Calculated properties

Calculations on MgPd$_{2}$Al$_{2}$ (space group P4/mbm) with r2SCAN yield a Pd 4d electron count per atom (filled states) of 9.4, a palladium 4d band centre (filled states only, Fermi level at zero) of -4.19 eV, an Al 3p electron count per atom (filled states) of 2.5 and an aluminum 3p band centre (filled states only, Fermi level at zero) of -3.81 eV. Calculations on Na$_{3}$EuF$_{7}$ (space group Cm) with r2SCAN yield a hole effective mass along a of 4.0 m_0, a hole effective mass along b of 4.8 m_0 and a hole effective mass perpendicular to the ab plane of 15 m_0. With r2SCAN, we obtain for Li$_{10}$N$_{3}$I (space group P$\bar{6}$m2) a heat of formation of -0.60 eV atom⁻¹. Calculations on C$_{5}$H$_{14}$Cl$_{4}$N$_{3}$Sb (space group P$\bar{1}$) with r2SCAN+rVV10 yield a B/G of 3.16, a longitudinal elastic wave velocity (v$_{l}$) of 2.97 km/s, a v$_{t}$ of 1.40 km/s, a mean sound velocity v$_{m}$ of 1.58 km/s, a Debye characteristic temperature of 206 K and a minimum lattice thermal conductivity of 0.62 W m⁻¹ K⁻¹. With r2SCAN, we obtain for Sr$_{4}$Nb$_{3}$O$_{10}$ (space group I4/mmm) a heat of formation of -3.08 eV atom⁻¹. Calculations on ScAg$_{2}$Si$_{2}$ (space group I4/mmm) with r2SCAN yield an unscreened Drude plasma energy of 4.20 eV, a lowest volume plasmon energy E$_{p}$ of 14.76 eV, a solar-weighted absorptance of an optically thick sample of 45 %, a visible light transmission (VLT) through a 10 nm film of 26 %, a hyperbolic spectral bandwidth Δ(ħω) of 0.00 eV and an interband ε$_{2}$ averaged over 800–2500 nm of 31. Calculations on SrCuGaGe2 (space group I-4m2) with r2SCAN yield an interband contribution to ε$_{2}$ at 0.5 eV of 74, an interband contribution to ε$_{2}$ at 0.75 eV of 29, an interband contribution to ε$_{2}$ at 1 eV of 20, an interband contribution to ε$_{2}$ at 1.25 eV of 18, an interband contribution to ε$_{2}$ at 1.5 eV of 19 and an interband contribution to ε$_{2}$ at 2 eV of 23. Calculations on KBeScSe$_{3}$ (space group Cmcm) with r2SCAN + spin-orbit coupling yield a valence-band spin splitting of 0.00 meV, a valence-band spin-splitting coefficient α of 0.00 eV Å, a conduction-band spin splitting Δ$_{c}$ of 0.00 meV and a conduction-band spin-splitting constant α of 0.00 eV Å. Calculations on ordered Hf$_{0.875}$Ti$_{0.125}$O$_{2}$ (space group P1) with r2SCAN shifted to the HSE06 gap yield a RI at 589 nm (close to the ab-plane normal) of 2.14, a n(589 nm) at 39° from the b axis of 2.16 and a n (λ = 589 nm, E at 40° to a) of 2.21. With r2SCAN+rVV10, we obtain for Tb5C2Br9 (space group P21/c) a closest C–C contact distance of 1.43 Å, a minimum terbium–carbon bond distance d$_{min}$ of 2.21 Å and a minimum terbium–bromine bond distance d$_{min}$ of 2.73 Å. Calculations on Fe$_{3}$Co$_{4}$Ir (space group P4/mmm) with r2SCAN yield a resistivity–mean free path product along the worst axis of 9.48 ×10⁻¹⁶ Ω m² and a transport spin polarization of 57 %. Calculations on Rb$_{3}$Tl$_{3}$HgF$_{8}$ (space group R$\bar{3}$m) with r2SCAN yield a VB1–VB2 splitting of 0.00 eV.